Calculated properties

[G0W0@ωB97X-D3(BJ)//ωB97X-D3(BJ)] gaseous TiCl3(StBu), name: (tert-butanethiolato)trichlorotitanium (remark: not checked against measurements): IE of occupied level 1, numbered from the top with degenerate levels merged = 9.7 eV, IE of occupied level 2, numbered from the top with degenerate levels merged = 10.6 eV, IE of occupied level 3, numbered from the top with degenerate levels merged = 11.5 eV, IE of occupied level 4, numbered from the top with degenerate levels merged = 11.6 eV, IE of occupied level 5, numbered from the top with degenerate levels merged = 12.0 eV, IE of occupied level 6, numbered from the top with degenerate levels merged = 12.0 eV
[G0W0@ωB97X-D3(BJ)//ωB97X-D3(BJ)] gaseous Ga(vinyl)2, name: divinylgallium (remark: not checked against measurements): IE of occupied level 1, numbered from the top with degenerate levels merged = 7.4 eV, IE of occupied level 2, numbered from the top with degenerate levels merged = 9.8 eV, IE of occupied level 3, numbered from the top with degenerate levels merged = 10.2 eV, IE of occupied level 4, numbered from the top with degenerate levels merged = 10.3 eV, IE of occupied level 5, numbered from the top with degenerate levels merged = 10.5 eV, IE of occupied level 6, numbered from the top with degenerate levels merged = 12.4 eV
[G0W0@ωB97X-D3(BJ)//ωB97X-D3(BJ)] gaseous FeI2, name: iron diiodide (remark: not checked against measurements): IE of occupied level 1, numbered from the top with degenerate levels merged = 9.8 eV, IE of occupied level 2, numbered from the top with degenerate levels merged = 10.1 eV, IE of occupied level 3, numbered from the top with degenerate levels merged = 10.2 eV, IE of occupied level 4, numbered from the top with degenerate levels merged = 10.3 eV, IE of occupied level 5, numbered from the top with degenerate levels merged = 10.3 eV, IE of occupied level 6, numbered from the top with degenerate levels merged = 10.8 eV
[G0W0@ωB97X-D3(BJ)//ωB97X-D3(BJ)] gaseous NbF2Cl3, name: trichlorodifluoroniobium (remark: not checked against measurements): IE of occupied level 1, numbered from the top with degenerate levels merged = 12.6 eV, IE of occupied level 2, numbered from the top with degenerate levels merged = 12.7 eV, IE of occupied level 3, numbered from the top with degenerate levels merged = 12.9 eV, IE of occupied level 4, numbered from the top with degenerate levels merged = 14.5 eV, IE of occupied level 5, numbered from the top with degenerate levels merged = 14.6 eV, IE of occupied level 6, numbered from the top with degenerate levels merged = 15.1 eV
[G0W0@ωB97X-D3(BJ)//ωB97X-D3(BJ)] gaseous TiF4(NHMe2), name: (dimethylamine)tetrafluorotitanium (remark: not checked against measurements): IE of occupied level 1, numbered from the top with degenerate levels merged = 11.5 eV, IE of occupied level 2, numbered from the top with degenerate levels merged = 13.9 eV, IE of occupied level 3, numbered from the top with degenerate levels merged = 14.1 eV, IE of occupied level 4, numbered from the top with degenerate levels merged = 14.3 eV, IE of occupied level 5, numbered from the top with degenerate levels merged = 14.6 eV, IE of occupied level 6, numbered from the top with degenerate levels merged = 14.6 eV
[G0W0@ωB97X-D3(BJ)//ωB97X-D3(BJ)] gaseous AgCl(PH3), name: chloro(phosphine)silver (remark: not checked against measurements): IE of occupied level 1, numbered from the top with degenerate levels merged = 9.5 eV, IE of occupied level 2, numbered from the top with degenerate levels merged = 9.9 eV, IE of occupied level 3, numbered from the top with degenerate levels merged = 11.4 eV, IE of occupied level 4, numbered from the top with degenerate levels merged = 12.5 eV, IE of occupied level 5, numbered from the top with degenerate levels merged = 12.8 eV, IE of occupied level 6, numbered from the top with degenerate levels merged = 14.6 eV
[G0W0@ωB97X-D3(BJ)//ωB97X-D3(BJ)] gaseous Ge(OH)4, name: tetrahydroxygermane: IE of occupied level 1, numbered from the top with degenerate levels merged = 12.2 eV, IE of occupied level 2, numbered from the top with degenerate levels merged = 12.5 eV, IE of occupied level 3, numbered from the top with degenerate levels merged = 12.8 eV, IE of occupied level 4, numbered from the top with degenerate levels merged = 13.6 eV, IE of occupied level 5, numbered from the top with degenerate levels merged = 14.2 eV, IE of occupied level 6, numbered from the top with degenerate levels merged = 14.4 eV
[G0W0@ωB97X-D3(BJ)//ωB97X-D3(BJ)] gaseous WO3, name: tungsten trioxide (remark: not checked against measurements): IE of occupied level 1, numbered from the top with degenerate levels merged = 11.4 eV, IE of occupied level 2, numbered from the top with degenerate levels merged = 11.6 eV, IE of occupied level 3, numbered from the top with degenerate levels merged = 12.3 eV, IE of occupied level 4, numbered from the top with degenerate levels merged = 14.0 eV, IE of occupied level 5, numbered from the top with degenerate levels merged = 14.7 eV, IE of occupied level 6, numbered from the top with degenerate levels merged = 28.3 eV
[G0W0@ωB97X-D3(BJ)//ωB97X-D3(BJ)] gaseous Ru(CO)(CNMe), name: carbonyl(methyl isocyanide)ruthenium (remark: not checked against measurements; a ground state's spin is unsure): IE of occupied level 1, numbered from the top with degenerate levels merged = 6.4 eV, IE of occupied level 2, numbered from the top with degenerate levels merged = 7.5 eV, IE of occupied level 3, numbered from the top with degenerate levels merged = 7.8 eV, IE of occupied level 4, numbered from the top with degenerate levels merged = 8.6 eV, IE of occupied level 5, numbered from the top with degenerate levels merged = 12.2 eV, IE of occupied level 6, numbered from the top with degenerate levels merged = 14.0 eV
[G0W0@ωB97X-D3(BJ)//ωB97X-D3(BJ)] gaseous CH2F2, name: difluoromethane: IE of occupied level 1, numbered from the top with degenerate levels merged = 13.5 eV, IE of occupied level 2, numbered from the top with degenerate levels merged = 15.2 eV, IE of occupied level 3, numbered from the top with degenerate levels merged = 15.5 eV, IE of occupied level 4, numbered from the top with degenerate levels merged = 15.9 eV, IE of occupied level 5, numbered from the top with degenerate levels merged = 19.0 eV, IE of occupied level 6, numbered from the top with degenerate levels merged = 19.2 eV
[G0W0@ωB97X-D3(BJ)//ωB97X-D3(BJ)] gaseous W(CO)3(N2), name: tricarbonyl(dinitrogen)tungsten (remark: not checked against measurements): IE of occupied level 1, numbered from the top with degenerate levels merged = 7.8 eV, IE of occupied level 2, numbered from the top with degenerate levels merged = 8.0 eV, IE of occupied level 3, numbered from the top with degenerate levels merged = 14.1 eV, IE of occupied level 4, numbered from the top with degenerate levels merged = 14.5 eV, IE of occupied level 5, numbered from the top with degenerate levels merged = 15.0 eV, IE of occupied level 6, numbered from the top with degenerate levels merged = 15.3 eV
[G0W0@ωB97X-D3(BJ)//ωB97X-D3(BJ)] gaseous Si(NMe2)(OEt), name: (dimethylamido)(ethoxo)silicon: IE of occupied level 1, numbered from the top with degenerate levels merged = 8.7 eV, IE of occupied level 2, numbered from the top with degenerate levels merged = 9.0 eV, IE of occupied level 3, numbered from the top with degenerate levels merged = 11.2 eV, IE of occupied level 4, numbered from the top with degenerate levels merged = 11.6 eV, IE of occupied level 5, numbered from the top with degenerate levels merged = 13.1 eV, IE of occupied level 6, numbered from the top with degenerate levels merged = 13.5 eV
[G0W0@ωB97X-D3(BJ)//ωB97X-D3(BJ)] gaseous Zr(OH)2, name: dihydroxozirconium (remark: not checked against measurements; a ground state's spin is unsure): IE of occupied level 1, numbered from the top with degenerate levels merged = 6.4 eV, IE of occupied level 2, numbered from the top with degenerate levels merged = 6.6 eV, IE of occupied level 3, numbered from the top with degenerate levels merged = 11.5 eV, IE of occupied level 4, numbered from the top with degenerate levels merged = 12.0 eV, IE of occupied level 5, numbered from the top with degenerate levels merged = 15.6 eV, IE of occupied level 6, numbered from the top with degenerate levels merged = 17.1 eV
[G0W0@ωB97X-D3(BJ)//ωB97X-D3(BJ)] gaseous As(OH)3, name: trihydroxyarsine: IE of occupied level 1, numbered from the top with degenerate levels merged = 10.8 eV, IE of occupied level 2, numbered from the top with degenerate levels merged = 11.8 eV, IE of occupied level 3, numbered from the top with degenerate levels merged = 12.4 eV, IE of occupied level 4, numbered from the top with degenerate levels merged = 12.8 eV, IE of occupied level 5, numbered from the top with degenerate levels merged = 13.7 eV, IE of occupied level 6, numbered from the top with degenerate levels merged = 14.4 eV
[G0W0@ωB97X-D3(BJ)//ωB97X-D3(BJ)] gaseous Bi(SiH3)2, name: bis(silyl)bismuth (remark: not checked against measurements): IE of occupied level 1, numbered from the top with degenerate levels merged = 8.1 eV, IE of occupied level 2, numbered from the top with degenerate levels merged = 9.2 eV, IE of occupied level 3, numbered from the top with degenerate levels merged = 9.4 eV, IE of occupied level 4, numbered from the top with degenerate levels merged = 9.5 eV, IE of occupied level 5, numbered from the top with degenerate levels merged = 9.7 eV, IE of occupied level 6, numbered from the top with degenerate levels merged = 12.4 eV
[G0W0@ωB97X-D3(BJ)//ωB97X-D3(BJ)] gaseous Mo(C2H4)(CO)5, name: pentacarbonyl(ethylene)molybdenum (remark: not checked against measurements): IE of occupied level 1, numbered from the top with degenerate levels merged = 7.8 eV, IE of occupied level 2, numbered from the top with degenerate levels merged = 8.1 eV, IE of occupied level 3, numbered from the top with degenerate levels merged = 11.0 eV, IE of occupied level 4, numbered from the top with degenerate levels merged = 13.5 eV, IE of occupied level 5, numbered from the top with degenerate levels merged = 13.6 eV, IE of occupied level 6, numbered from the top with degenerate levels merged = 14.4 eV